Relaxed structures from a DFT study of these cases:
- a 2-atom Nb cluster on α-cristobalite SiO2(101) with 2.4 OSiMe3 and 2.4 OH per nm²
- a single Nb adatom on α-cristobalite SiO2(101) with 2.4 OSiMe3 and 2.4 OH per nm²
- a 3-atom Nb cluster on α-cristobalite SiO2(101) with 2.4 OSiMe3 and 2.4 OH per nm²
- a 4-atom Nb cluster on α-cristobalite SiO2(101) with 2.4 OSiMe3 and 2.4 OH per nm²
- a 5-atom Nb cluster on α-cristobalite SiO2(101) with 2.4 OSiMe3 and 2.4 OH per nm²
- a 6-atom Nb cluster on α-cristobalite SiO2(101) with 2.4 OSiMe3 and 2.4 OH per nm²

They can include metastable forms and reference structures, such as a clean host or a free molecule. Learned potentials proposed many of the starting structures, and made any amorphous part.

A slab (C12H48Nb2O64Si36), relaxed in r2SCAN+rVV10 with the first 40 atoms held:
162
Lattice="12.8567 0 0 -2.0524 12.6918 0 0 0 30.6" pbc="T T F"
H 7.08 2.814 2
H 3.353 5.987 2
H -0.375 9.16 2
H 8.755 12.333 2
H 1.73 0.184 2.474
H 10.859 3.357 2.474
H 7.132 6.53 2.474
H 3.405 9.703 2.474
O 5.86 1.102 3.332
O 2.133 4.275 3.332
O 11.262 7.448 3.332
O 7.535 10.621 3.332
Si 6.589 2.542 3.355
Si 2.862 5.715 3.355
Si -0.866 8.888 3.355
Si 8.264 12.061 3.355
Si 2.254 0.294 3.843
O 9.266 0.518 3.774
Si 11.383 3.467 3.843
O 5.539 3.691 3.774
Si 7.656 6.64 3.843
O 1.812 6.864 3.774
Si 3.929 9.813 3.843
O 10.942 10.037 3.774
O 0 2.816 3.898
O 9.129 5.989 3.898
O 5.402 9.162 3.898
O 1.675 12.335 3.898
Si 5.232 0.017 4.345
O 2.383 1.84 4.29
Si 1.505 3.19 4.345
O 11.512 5.013 4.29
Si 10.634 6.363 4.345
O 7.785 8.186 4.29
Si 6.907 9.536 4.345
O 4.058 11.358 4.29
O 7.806 2.577 4.414
O 4.078 5.75 4.414
O 0.351 8.923 4.414
O 9.48 12.096 4.414
Si 9.104 1.727 4.827
Si 5.375 4.893 4.85
Si 1.647 8.063 4.841
O 10.413 2.67 4.866
O 6.681 5.843 4.863
O 2.951 9.019 4.866
Si 10.778 11.236 4.857
O -0.772 12.188 4.864
O 5.265 0.611 5.846
O 1.568 3.822 5.83
O 10.689 6.995 5.831
O 6.925 10.147 5.852
O 8.857 1.154 6.308
O 5.168 4.311 6.341
O 1.425 7.438 6.308
O 10.589 10.66 6.356
O 0.448 1.936 7.235
O 9.448 5.149 7.187
Si 4.769 0.295 7.346
Si 1.074 3.425 7.31
Si 10.168 6.595 7.303
O 5.695 8.326 7.253
Si 6.425 9.759 7.343
O 2 11.539 7.376
O 11.053 0.644 7.66
Si 9.572 1.255 7.743
O 3.726 1.428 7.803
O 7.286 3.773 7.827
Si 5.803 4.413 7.825
O -0.063 4.463 7.795
O 3.549 6.903 7.803
Si 2.061 7.519 7.788
O 9.09 7.682 7.806
O -0.185 10.137 7.913
Si -1.685 10.733 7.867
O 5.365 10.861 7.891
Si 12.518 0.968 8.267
O 9.657 2.77 8.303
Si 8.797 4.138 8.27
O 5.928 5.946 8.326
Si 5.029 7.298 8.322
O 2.156 9.059 8.269
O 6.032 0.33 8.357
O 2.284 3.517 8.372
O 11.386 6.58 8.359
O 7.649 9.767 8.395
Si 1.336 10.443 8.354
O -1.617 12.255 8.407
O 8.672 0.371 8.741
O 4.873 3.583 8.848
Si -0.184 5.712 8.818
O 1.126 6.659 8.776
O 10.234 9.847 8.836
Si 5.277 12.179 8.807
Si 3.556 2.644 8.856
Si 8.928 8.894 8.867
O 12.424 1.642 9.736
H 12.166 2.567 9.809
O 8.88 4.768 9.762
O 5.074 7.904 9.813
H 8.369 5.564 9.942
O 1.412 11.026 9.888
H 4.413 8.55 10.17
O 3.321 2.053 10.321
O -0.356 5.129 10.308
O 8.726 8.281 10.335
H 7.557 2.359 10.369
O 5.155 11.859 10.407
H 1.271 10.311 10.604
H -0.066 8.065 10.77
H 11.037 7.879 10.909
H 5.992 1.913 11.034
H 6.492 6.282 11.053
H 8.03 12.206 11.053
H 9.967 1.261 11.195
C 7.063 1.926 11.24
H 6.2 9.732 11.188
C -0.872 7.697 11.414
Nb 3.124 11.191 11.531
Si 7.761 0.243 11.604
C 9.624 0.32 11.63
H 0.717 3.102 11.704
Si -0.547 5.901 11.78
Si 7.988 8.127 11.817
Si 3.031 2.248 11.933
H 3.633 4.644 11.897
C 7.135 6.472 11.914
H 0.739 1.364 11.969
H 7.835 5.643 12.041
H 7.248 2.605 12.079
H 10.024 4.995 12.06
C 6.818 9.537 12.062
H 1.866 6.208 12.212
C 1.207 2.305 12.262
H -0.842 8.3 12.323
H 7.38 10.44 12.309
H 1.18 12.511 12.32
H 5.011 3.659 12.372
Nb 2.875 9.217 12.356
C 3.932 3.778 12.493
H 4.796 0.683 12.619
C 10.95 4.963 12.636
H 10.009 0.264 12.651
H 11.25 3.913 12.719
C 3.709 0.714 12.754
C 1.017 5.814 12.779
H 6.481 6.473 12.792
H 6.141 9.326 12.897
H 1.267 4.812 13.122
H 9.823 9.175 13.11
H 9.941 7.415 13.219
C 9.245 8.251 13.184
C 5.035 12.241 13.213
H 1.021 2.466 13.328
H 4.224 11.45 13.302
H 3.731 4.017 13.54
H 10.756 5.33 13.646
H 0.909 6.454 13.66
H 5.853 11.722 13.719
H 3.513 0.676 13.828
H 6.77 0.373 13.858
H 8.704 8.275 14.135

A slab (C12H48Nb2O64Si36), relaxed in r2SCAN+rVV10 with the first 40 atoms held:
162
Lattice="12.8567 0 0 -2.0524 12.6918 0 0 0 30.6" pbc="T T F"
H 7.08 2.814 2
H 3.353 5.987 2
H -0.375 9.16 2
H 8.755 12.333 2
H 1.73 0.184 2.474
H 10.859 3.357 2.474
H 7.132 6.53 2.474
H 3.405 9.703 2.474
O 5.86 1.102 3.332
O 2.133 4.275 3.332
O 11.262 7.448 3.332
O 7.535 10.621 3.332
Si 6.589 2.542 3.355
Si 2.862 5.715 3.355
Si -0.866 8.888 3.355
Si 8.264 12.061 3.355
Si 2.254 0.294 3.843
O 9.266 0.518 3.774
Si 11.383 3.467 3.843
O 5.539 3.691 3.774
Si 7.656 6.64 3.843
O 1.812 6.864 3.774
Si 3.929 9.813 3.843
O 10.942 10.037 3.774
O 0 2.816 3.898
O 9.129 5.989 3.898
O 5.402 9.162 3.898
O 1.675 12.335 3.898
Si 5.232 0.017 4.345
O 2.383 1.84 4.29
Si 1.505 3.19 4.345
O 11.512 5.013 4.29
Si 10.634 6.363 4.345
O 7.785 8.186 4.29
Si 6.907 9.536 4.345
O 4.058 11.358 4.29
O 7.806 2.577 4.414
O 4.078 5.75 4.414
O 0.351 8.923 4.414
O 9.48 12.096 4.414
Si 9.105 1.716 4.831
Si 5.372 4.891 4.849
Si 1.652 8.073 4.831
Si 10.777 11.234 4.848
O 10.401 2.68 4.867
O 6.682 5.839 4.867
O 2.958 9.022 4.864
O -0.775 12.189 4.864
O 5.265 0.656 5.834
O 1.52 3.85 5.826
O 6.94 10.161 5.848
O 10.681 6.942 5.855
O 8.922 1.025 6.27
O 5.145 4.308 6.34
O 1.458 7.499 6.319
O 10.585 10.601 6.319
O 0.418 1.972 7.223
O 2.09 11.472 7.241
Si 4.831 0.241 7.333
Si 1.083 3.435 7.328
O 5.907 8.269 7.283
O 9.473 5.196 7.408
Si 10.233 6.621 7.373
Si 6.532 9.759 7.36
O 11.138 0.538 7.709
Si 9.648 1.138 7.705
O 7.299 3.732 7.743
O 3.656 6.972 7.711
O -0.091 10.045 7.743
Si 5.807 4.348 7.811
Si 2.163 7.575 7.762
Si -1.572 10.698 7.774
O 3.752 1.282 7.931
O 9.191 7.742 7.859
O 0.022 4.487 7.954
O 5.417 10.766 7.971
O 9.707 2.699 8.105
O -1.394 12.236 8.222
O 6.113 0.265 8.312
Si 12.627 0.9 8.259
O 2.369 3.479 8.299
Si 8.802 4.008 8.254
Si 5.135 7.266 8.289
O 2.263 9.086 8.344
Si 1.385 10.445 8.276
O 5.936 5.863 8.377
O 11.507 6.657 8.368
O 7.783 9.846 8.375
O 8.735 0.31 8.733
O 1.263 6.687 8.742
O 4.922 3.478 8.841
O 10.373 9.903 8.841
Si 3.571 2.58 8.88
Si -0.077 5.801 8.886
Si 9.048 8.979 8.891
Si 5.334 12.122 8.855
O -0.19 1.46 9.761
O 5.115 7.871 9.796
O 1.368 11.072 9.775
H 12.155 2.393 9.943
O 8.748 4.305 9.877
H 4.607 8.674 9.946
H 0.92 11.918 9.882
H 8.088 4.914 10.239
H -0.209 8.685 10.251
O 3.233 2.104 10.374
H 7.102 2.252 10.391
O 8.841 8.433 10.38
O 5.187 11.824 10.434
O -0.114 5.568 10.52
H 6.793 6.233 10.81
Nb 10.846 4.215 10.888
H 2.779 6.358 10.892
H 2.382 8.067 10.951
H 9.565 1.361 11.052
H 5.585 1.675 11.07
H 11.252 8.15 11.175
C -0.527 8.305 11.225
C 6.646 1.804 11.277
H 6.293 9.711 11.378
C 2.245 7.114 11.467
Si 0.416 6.761 11.641
Si 7.502 0.207 11.686
H 0.566 3.213 11.684
C 7.296 6.413 11.764
Si 8.125 8.089 11.829
H 7.934 12.476 11.828
C 9.318 0.645 11.876
Nb 11.32 2.414 11.917
Si 2.898 2.331 11.979
H 8.022 5.624 11.995
H -0.325 9.092 11.957
H 6.767 2.519 12.096
H 0.642 1.452 12.2
H 3.302 4.764 12.173
C 6.914 9.437 12.23
C 1.066 2.459 12.337
H 4.816 3.867 12.278
H 2.72 7.191 12.449
H 1.092 12.594 12.395
H 6.519 6.351 12.531
C 3.765 3.863 12.575
H 7.447 10.332 12.558
C 3.484 0.818 12.887
H 9.426 1.14 12.857
H 4.569 0.776 12.957
H 10.109 7.186 13.009
H 6.255 9.126 13.045
H 3.868 11.584 13.065
C 9.422 8.022 13.16
H 10.006 8.943 13.221
C 4.818 12.094 13.238
C 0.09 6.11 13.347
H 0.954 2.743 13.388
H -0.931 5.754 13.492
H 0.755 5.271 13.567
H 5.529 11.359 13.616
H 3.72 3.929 13.666
H 3.085 0.811 13.905
H 6.718 0.149 14.021
H 0.303 6.905 14.071
H 8.934 7.868 14.127

A slab (C12H48Nb2O64Si36), relaxed in r2SCAN+rVV10 with the first 40 atoms held:
162
Lattice="12.8567 0 0 -2.0524 12.6918 0 0 0 30.6" pbc="T T F"
H 7.08 2.814 2
H 3.353 5.987 2
H -0.375 9.16 2
H 8.755 12.333 2
H 1.73 0.184 2.474
H 10.859 3.357 2.474
H 7.132 6.53 2.474
H 3.405 9.703 2.474
O 5.86 1.102 3.332
O 2.133 4.275 3.332
O 11.262 7.448 3.332
O 7.535 10.621 3.332
Si 6.589 2.542 3.355
Si 2.862 5.715 3.355
Si -0.866 8.888 3.355
Si 8.264 12.061 3.355
Si 2.254 0.294 3.843
O 9.266 0.518 3.774
Si 11.383 3.467 3.843
O 5.539 3.691 3.774
Si 7.656 6.64 3.843
O 1.812 6.864 3.774
Si 3.929 9.813 3.843
O 10.942 10.037 3.774
O 0 2.816 3.898
O 9.129 5.989 3.898
O 5.402 9.162 3.898
O 1.675 12.335 3.898
Si 5.232 0.017 4.345
O 2.383 1.84 4.29
Si 1.505 3.19 4.345
O 11.512 5.013 4.29
Si 10.634 6.363 4.345
O 7.785 8.186 4.29
Si 6.907 9.536 4.345
O 4.058 11.358 4.29
O 7.806 2.577 4.414
O 4.078 5.75 4.414
O 0.351 8.923 4.414
O 9.48 12.096 4.414
Si 9.103 1.724 4.831
Si 5.378 4.893 4.846
Si 1.648 8.067 4.842
Si 10.778 11.233 4.849
O 10.412 2.67 4.866
O 6.682 5.847 4.865
O 2.956 9.016 4.865
O -0.779 12.195 4.87
O 5.258 0.63 5.837
O 10.679 7.016 5.825
O 6.933 10.172 5.837
O 1.535 3.788 5.851
O 8.883 1.119 6.303
O 5.193 4.303 6.336
O 1.433 7.468 6.321
O 10.596 10.616 6.336
O 9.632 5.108 7.23
O 5.836 8.281 7.246
Si 4.827 0.245 7.348
Si 10.261 6.592 7.327
Si 6.488 9.755 7.334
O 2.093 11.474 7.323
O 0.521 1.96 7.439
Si 1.161 3.448 7.382
O 11.115 0.607 7.616
Si 9.61 1.189 7.736
O 7.404 3.805 7.722
O 3.634 6.918 7.674
Si 5.896 4.37 7.791
Si 2.151 7.55 7.766
O -0.103 10.073 7.813
Si -1.604 10.645 7.81
O 3.758 1.329 7.878
O 0.055 4.479 7.936
O 9.152 7.616 7.905
O 5.397 10.784 7.935
O 6.133 0.31 8.295
Si 12.551 0.882 8.282
O 9.719 2.701 8.287
O 2.453 3.534 8.339
Si 8.902 4.093 8.258
O 5.962 5.893 8.346
O 11.54 6.66 8.304
Si 5.1 7.257 8.262
O 2.273 9.071 8.294
O 7.759 9.79 8.327
Si 1.392 10.434 8.355
O -1.548 12.176 8.369
O 8.754 0.274 8.734
O 5.04 3.464 8.804
O 1.277 6.683 8.8
O 10.327 9.803 8.841
Si 5.32 12.126 8.844
Si 3.675 2.601 8.868
Si -0.072 5.797 8.871
Si 8.976 8.89 8.888
O 8.953 4.672 9.768
O 5.047 7.854 9.77
O 1.421 11.02 9.85
O 12.363 1.301 9.866
H 4.59 8.688 9.915
H 8.372 5.402 10.004
H -0.27 2.173 10.214
H 0.604 11.258 10.348
O 3.425 2.127 10.376
O -0.289 5.368 10.402
O 8.704 8.419 10.39
O 5.139 11.78 10.4
H 7.717 2.223 10.547
H -0.16 8.433 10.614
H 6.034 1.862 10.943
H 10.996 8.03 10.87
H 3.731 5.155 11.032
H 6.705 6.117 11.002
Nb 10.492 11.893 11.026
H 9.894 0.49 11.146
H 6.323 9.893 11.236
C 7.059 1.804 11.313
C -0.872 7.999 11.323
H 0.917 3.637 11.378
H 5.177 4.295 11.564
Si 7.548 0.051 11.722
C 4.127 4.483 11.798
Si -0.328 6.292 11.799
H 2.073 6.863 11.798
Si 7.952 8.103 11.843
Si 3.224 2.855 11.859
C 7.34 6.344 11.863
C 9.398 0.039 12.013
H 8.133 5.599 11.954
H 0.957 1.987 12.076
C 1.391 2.997 12.127
C 6.51 9.25 12.096
H 7.142 2.449 12.192
H -0.891 8.666 12.19
H 7.749 11.726 12.167
H 5.596 8.683 12.287
H 10.383 5.291 12.492
C 1.368 6.479 12.541
Nb -1.007 11.825 12.622
H 6.702 6.227 12.744
H 4.086 5.01 12.753
H 9.665 0.634 12.89
C 11.379 5.373 12.935
H 3.464 11.988 12.866
H 1.779 5.563 12.958
H 6.694 9.89 12.96
H 3.57 0.745 13.108
H 1.147 3.396 13.114
H 11.749 4.358 13.095
C 4.52 12.048 13.139
C 3.933 1.776 13.191
H 5.022 1.752 13.177
H 9.978 7.64 13.219
C 9.163 8.361 13.224
H 9.598 9.366 13.182
H 1.31 7.219 13.345
H 4.851 11.042 13.396
H 11.285 5.853 13.911
H 4.602 12.67 14.033
H 3.617 2.147 14.17
H 8.633 8.264 14.176

A slab (C12H48Nb2O64Si36), relaxed in r2SCAN+rVV10 with the first 40 atoms held:
162
Lattice="12.8567 0 0 -2.0524 12.6918 0 0 0 30.6" pbc="T T F"
H 7.08 2.814 2
H 3.353 5.987 2
H -0.375 9.16 2
H 8.755 12.333 2
H 1.73 0.184 2.474
H 10.859 3.357 2.474
H 7.132 6.53 2.474
H 3.405 9.703 2.474
O 5.86 1.102 3.332
O 2.133 4.275 3.332
O 11.262 7.448 3.332
O 7.535 10.621 3.332
Si 6.589 2.542 3.355
Si 2.862 5.715 3.355
Si -0.866 8.888 3.355
Si 8.264 12.061 3.355
Si 2.254 0.294 3.843
O 9.266 0.518 3.774
Si 11.383 3.467 3.843
O 5.539 3.691 3.774
Si 7.656 6.64 3.843
O 1.812 6.864 3.774
Si 3.929 9.813 3.843
O 10.942 10.037 3.774
O 0 2.816 3.898
O 9.129 5.989 3.898
O 5.402 9.162 3.898
O 1.675 12.335 3.898
Si 5.232 0.017 4.345
O 2.383 1.84 4.29
Si 1.505 3.19 4.345
O 11.512 5.013 4.29
Si 10.634 6.363 4.345
O 7.785 8.186 4.29
Si 6.907 9.536 4.345
O 4.058 11.358 4.29
O 7.806 2.577 4.414
O 4.078 5.75 4.414
O 0.351 8.923 4.414
O 9.48 12.096 4.414
Si 9.102 1.723 4.833
Si 5.376 4.891 4.848
Si 1.647 8.066 4.847
O 10.412 2.669 4.867
O 6.682 5.845 4.867
O 2.955 9.017 4.868
Si 10.776 11.235 4.855
O -0.772 12.186 4.867
O 5.282 0.646 5.831
O 1.575 3.8 5.843
O 10.688 6.993 5.836
O 6.917 10.151 5.849
O 8.86 1.129 6.306
O 5.176 4.297 6.336
O 1.424 7.496 6.34
O 10.568 10.639 6.343
O 9.576 5.07 7.188
Si 4.863 0.216 7.323
O 0.519 1.87 7.262
Si 1.142 3.358 7.335
Si 10.235 6.542 7.32
O 5.832 8.251 7.278
O 2.155 11.425 7.27
Si 6.495 9.725 7.352
O 11.102 0.601 7.589
Si 9.607 1.177 7.732
O 3.594 6.944 7.734
O 7.355 3.771 7.757
Si 5.848 4.339 7.805
Si 2.095 7.528 7.809
O -0.119 10.136 7.762
Si -1.644 10.679 7.828
O 3.743 1.226 7.892
O 0.021 4.385 7.876
O 9.133 7.569 7.897
O 5.404 10.745 7.978
O 6.138 0.275 8.303
Si 12.544 0.9 8.262
O 9.692 2.687 8.31
Si 8.865 4.074 8.25
O 11.494 6.55 8.332
Si 5.079 7.244 8.299
O 7.775 9.761 8.332
Si 1.373 10.444 8.285
O 2.395 3.422 8.353
O 5.901 5.854 8.382
O 2.167 9.043 8.403
O -1.586 12.187 8.409
O 8.76 0.252 8.731
O 4.98 3.409 8.792
Si -0.105 5.671 8.848
O 1.219 6.603 8.793
O 10.357 9.729 8.814
Si 3.635 2.516 8.867
Si 8.994 8.851 8.882
Si 5.336 12.103 8.865
O 12.412 1.543 9.74
O 8.937 4.699 9.744
H 12.041 2.426 9.834
O 5.06 7.835 9.808
O 1.361 11.158 9.779
H 1.358 12.123 9.872
H 8.35 5.426 9.972
H 4.632 8.68 9.98
O 3.418 1.969 10.362
O -0.304 5.151 10.356
O 8.713 8.348 10.374
O 5.141 11.798 10.428
H 7.689 2.225 10.487
H -0.297 7.983 10.628
H 6.02 1.88 10.944
H 3.282 5.014 10.991
H 6.633 6.128 10.993
H 10.837 7.801 10.97
H 9.939 0.622 11.175
H 6.361 9.901 11.162
C 7.055 1.831 11.285
C -1.029 7.666 11.4
Nb 0.206 10.034 11.445
H 0.734 3.187 11.522
H 4.862 4.368 11.45
Si 7.584 0.096 11.73
C 3.808 4.411 11.737
Si -0.561 5.911 11.82
Si 7.935 8.087 11.823
Si 3.136 2.677 11.857
C 7.258 6.35 11.862
C 9.427 0.132 12.006
H 0.989 1.519 12.032
H 10.115 4.794 12.041
H 8.025 5.583 11.976
H 7.166 2.507 12.138
C 6.554 9.309 12.054
H 7.821 11.837 12.132
C 1.315 2.551 12.191
H 1.774 6.57 12.281
H -0.958 8.288 12.32
H 5.626 8.803 12.326
H 3.746 4.939 12.691
C 10.996 4.901 12.676
H 6.601 6.267 12.733
C 0.99 6.042 12.828
H 9.647 0.708 12.91
H 11.39 3.898 12.863
H 6.803 9.999 12.86
H 3.577 11.868 12.921
H 3.853 0.644 13.036
H 9.702 9.246 13.127
C 4.035 1.718 13.165
H 5.111 1.88 13.16
H 1.082 2.823 13.223
H 1.381 5.079 13.151
C 9.143 8.309 13.219
C 4.612 12.098 13.188
H 9.863 7.495 13.299
Nb 0.083 11.024 13.278
H 5.066 11.173 13.542
H 10.695 5.322 13.637
H 0.768 6.638 13.718
H 6.649 0.112 14.022
H 3.653 1.994 14.152
H 8.584 8.348 14.158

A slab (C12H48Nb2O64Si36), relaxed in r2SCAN+rVV10 with the first 40 atoms held:
162
Lattice="12.8567 0 0 -2.0524 12.6918 0 0 0 30.6" pbc="T T F"
H 7.08 2.814 2
H 3.353 5.987 2
H -0.375 9.16 2
H 8.755 12.333 2
H 1.73 0.184 2.474
H 10.859 3.357 2.474
H 7.132 6.53 2.474
H 3.405 9.703 2.474
O 5.86 1.102 3.332
O 2.133 4.275 3.332
O 11.262 7.448 3.332
O 7.535 10.621 3.332
Si 6.589 2.542 3.355
Si 2.862 5.715 3.355
Si -0.866 8.888 3.355
Si 8.264 12.061 3.355
Si 2.254 0.294 3.843
O 9.266 0.518 3.774
Si 11.383 3.467 3.843
O 5.539 3.691 3.774
Si 7.656 6.64 3.843
O 1.812 6.864 3.774
Si 3.929 9.813 3.843
O 10.942 10.037 3.774
O 0 2.816 3.898
O 9.129 5.989 3.898
O 5.402 9.162 3.898
O 1.675 12.335 3.898
Si 5.232 0.017 4.345
O 2.383 1.84 4.29
Si 1.505 3.19 4.345
O 11.512 5.013 4.29
Si 10.634 6.363 4.345
O 7.785 8.186 4.29
Si 6.907 9.536 4.345
O 4.058 11.358 4.29
O 7.806 2.577 4.414
O 4.078 5.75 4.414
O 0.351 8.923 4.414
O 9.48 12.096 4.414
Si 9.102 1.723 4.833
Si 5.376 4.891 4.849
Si 1.647 8.067 4.847
O 10.412 2.669 4.867
O 6.681 5.845 4.867
O 2.955 9.017 4.868
Si 10.776 11.235 4.855
O -0.772 12.186 4.867
O 5.284 0.646 5.83
O 1.575 3.8 5.842
O 10.688 6.993 5.836
O 6.917 10.149 5.85
O 8.859 1.129 6.306
O 5.176 4.298 6.337
O 1.422 7.498 6.34
O 10.567 10.64 6.343
O 9.564 5.076 7.19
Si 4.857 0.22 7.321
O 0.507 1.876 7.259
Si 1.134 3.362 7.333
Si 10.228 6.547 7.319
O 5.824 8.256 7.282
O 2.145 11.43 7.269
Si 6.49 9.729 7.354
O 11.095 0.598 7.598
Si 9.602 1.18 7.734
O 3.588 6.945 7.74
O 7.349 3.77 7.768
Si 5.843 4.342 7.809
Si 2.089 7.532 7.81
O -0.124 10.136 7.767
Si -1.647 10.683 7.829
O 3.737 1.236 7.879
O 0.015 4.394 7.868
O 9.128 7.579 7.888
O 5.4 10.755 7.973
O 6.126 0.277 8.309
Si 12.539 0.903 8.262
O 9.691 2.692 8.307
Si 8.86 4.077 8.254
O 11.484 6.554 8.334
Si 5.073 7.247 8.303
O 7.767 9.764 8.339
Si 1.368 10.447 8.287
O 2.382 3.423 8.357
O 5.897 5.858 8.382
O 2.165 9.048 8.402
O -1.586 12.192 8.406
O 8.748 0.263 8.734
O 4.968 3.417 8.794
Si -0.113 5.675 8.845
O 1.209 6.611 8.794
O 10.35 9.738 8.816
Si 3.626 2.519 8.864
Si 8.989 8.855 8.881
Si 5.328 12.108 8.866
O 12.413 1.547 9.741
O 8.939 4.698 9.749
H 12.048 2.432 9.836
O 5.053 7.835 9.813
O 1.358 11.163 9.78
H 1.351 12.129 9.871
H 8.353 5.426 9.981
H 4.616 8.674 9.988
O 3.412 1.959 10.354
O -0.31 5.149 10.351
O 8.717 8.341 10.371
O 5.137 11.798 10.428
H 7.656 2.233 10.499
H -0.292 7.986 10.628
H 5.996 1.86 10.968
H 3.35 4.988 11.045
H 6.625 6.13 10.986
H 10.844 7.798 10.972
H 6.353 9.883 11.146
H 9.925 0.706 11.177
C 7.034 1.825 11.301
C -1.022 7.666 11.4
Nb 0.21 10.037 11.449
H 0.75 3.2 11.518
H 4.907 4.3 11.52
Si 7.59 0.094 11.729
C 3.849 4.36 11.789
Si -0.549 5.911 11.817
Si 7.938 8.083 11.82
Si 3.137 2.64 11.863
C 7.248 6.351 11.857
C 9.437 0.146 11.978
H 0.966 1.526 12.023
H 8.009 5.579 11.977
H 7.851 11.853 12.02
H 10.121 4.813 12.072
C 6.572 9.319 12.052
C 1.313 2.55 12.187
H 7.141 2.496 12.158
H 1.799 6.551 12.234
H -0.951 8.286 12.321
H 5.649 8.829 12.37
C 11.015 4.907 12.69
H 6.587 6.273 12.725
H 3.779 4.871 12.751
C 1.017 6.042 12.802
H 6.851 10.035 12.825
H 3.855 0.555 12.938
H 9.666 0.656 12.919
H 11.403 3.899 12.864
H 3.617 11.828 12.949
C 4.009 1.622 13.146
H 1.401 5.08 13.135
H 9.712 9.224 13.129
H 5.082 1.803 13.19
H 1.081 2.823 13.219
C 9.147 8.291 13.217
C 4.649 12.084 13.202
H 9.86 7.472 13.294
Nb 0.089 11.021 13.285
H 5.129 11.174 13.56
H 10.737 5.326 13.659
H 0.816 6.656 13.685
H 6.678 0.105 14.029
H 3.587 1.823 14.134
H 8.586 8.33 14.155

A slab (C12H48Nb2O64Si36), relaxed in r2SCAN+rVV10 with the first 40 atoms held:
162
Lattice="12.8567 0 0 -2.0524 12.6918 0 0 0 30.6" pbc="T T F"
H 7.08 2.814 2
H 3.353 5.987 2
H -0.375 9.16 2
H 8.755 12.333 2
H 1.73 0.184 2.474
H 10.859 3.357 2.474
H 7.132 6.53 2.474
H 3.405 9.703 2.474
O 5.86 1.102 3.332
O 2.133 4.275 3.332
O 11.262 7.448 3.332
O 7.535 10.621 3.332
Si 6.589 2.542 3.355
Si 2.862 5.715 3.355
Si -0.866 8.888 3.355
Si 8.264 12.061 3.355
Si 2.254 0.294 3.843
O 9.266 0.518 3.774
Si 11.383 3.467 3.843
O 5.539 3.691 3.774
Si 7.656 6.64 3.843
O 1.812 6.864 3.774
Si 3.929 9.813 3.843
O 10.942 10.037 3.774
O 0 2.816 3.898
O 9.129 5.989 3.898
O 5.402 9.162 3.898
O 1.675 12.335 3.898
Si 5.232 0.017 4.345
O 2.383 1.84 4.29
Si 1.505 3.19 4.345
O 11.512 5.013 4.29
Si 10.634 6.363 4.345
O 7.785 8.186 4.29
Si 6.907 9.536 4.345
O 4.058 11.358 4.29
O 7.806 2.577 4.414
O 4.078 5.75 4.414
O 0.351 8.923 4.414
O 9.48 12.096 4.414
Si 9.107 1.722 4.837
Si 5.376 4.89 4.841
Si 1.652 8.062 4.835
Si 10.774 11.237 4.849
O 10.41 2.675 4.865
O 6.68 5.844 4.864
O 2.947 9.027 4.867
O -0.773 12.186 4.867
O 1.511 3.811 5.849
O 10.664 7.02 5.828
O 6.927 10.196 5.826
O 5.284 0.606 5.851
O 8.927 1.121 6.319
O 5.183 4.248 6.307
O 1.488 7.391 6.288
O 10.543 10.658 6.339
O 9.627 5.089 7.199
O 5.848 8.286 7.195
O 0.553 1.906 7.344
Si 10.264 6.571 7.328
Si 6.502 9.752 7.322
Si 4.849 0.251 7.364
Si 1.159 3.405 7.376
O 2.051 11.509 7.367
O 11.147 0.595 7.699
O 7.419 3.701 7.652
Si 5.932 4.329 7.735
O 3.707 6.898 7.724
Si 2.211 7.486 7.728
O -0.146 10.067 7.701
Si 9.649 1.184 7.758
Si -1.643 10.672 7.806
O 3.793 1.341 7.888
O 0.051 4.385 8.042
O 9.165 7.564 7.976
O 5.434 10.79 7.961
Si 8.891 4.069 8.217
O 6.089 5.862 8.207
O 2.24 9.039 8.171
Si 1.342 10.361 8.24
O 6.135 0.285 8.345
Si 12.613 0.893 8.323
O 9.744 2.7 8.32
O 2.466 3.523 8.313
O 11.567 6.605 8.278
Si 5.21 7.225 8.25
O 7.788 9.782 8.29
O -1.504 12.176 8.402
O 1.321 6.624 8.748
O 8.758 0.289 8.754
O 5.061 3.494 8.802
O 10.338 9.778 8.819
Si 3.697 2.627 8.86
Si -0.043 5.772 8.878
Si 8.984 8.89 8.895
Si 5.346 12.118 8.874
O 8.864 4.699 9.711
O 12.55 1.475 9.836
O 5.302 7.773 9.753
O 1.252 10.743 9.849
H 8.323 5.482 9.851
H 12.261 2.384 9.958
H 4.692 8.617 10.001
H 0.692 11.485 10.112
H -0.271 8.601 10.264
O 3.451 2.134 10.366
H 7.997 2.315 10.413
O 8.658 8.492 10.411
O -0.231 5.523 10.461
O 5.226 11.845 10.495
H 11.008 8.188 10.928
Nb 3.357 10.477 10.895
H 10.295 0.702 11.04
H 6.362 1.935 10.953
H 3.967 5.108 11.118
C 7.416 1.913 11.242
H 2.214 7.362 11.176
C -0.788 8.249 11.159
H 6.802 6.139 11.257
H 8.026 11.673 11.319
H 5.866 9.468 11.421
H 1.076 3.774 11.53
H 5.368 4.175 11.634
Si 7.946 0.187 11.696
Si -0.069 6.631 11.706
C 7.747 12.666 11.683
Si 3.336 2.815 11.88
C 4.324 4.395 11.868
H 8.396 5.722 11.948
Si 8.006 8.191 11.902
H -0.646 9.013 11.929
C 7.541 6.397 12.021
Nb 3.832 8.757 12.019
H 7.546 2.596 12.087
C 1.728 6.993 12.11
H 0.988 2.152 12.223
C 1.538 3.096 12.25
C 6.5 9.226 12.306
H 2.28 6.143 12.507
H 10.207 0.085 12.692
H 4.302 4.9 12.838
H 6.791 10.17 12.763
H 3.689 0.592 12.924
H 10.863 5.687 12.92
H 1.719 7.812 12.856
H 5.14 1.59 13.033
H 7.062 6.216 12.988
H 9.618 9.676 13.041
C 4.052 1.609 13.096
H 5.93 8.663 13.074
H 1.42 3.528 13.248
C -0.943 5.869 13.157
H 10.149 7.999 13.175
C 9.275 8.648 13.186
H -0.495 4.908 13.418
H 4.115 12.391 13.376
C 5.203 12.45 13.367
H 5.568 11.504 13.762
H -0.898 6.513 14.038
H 7.563 0.557 14.054
H 3.787 1.886 14.12
H 8.824 8.587 14.181
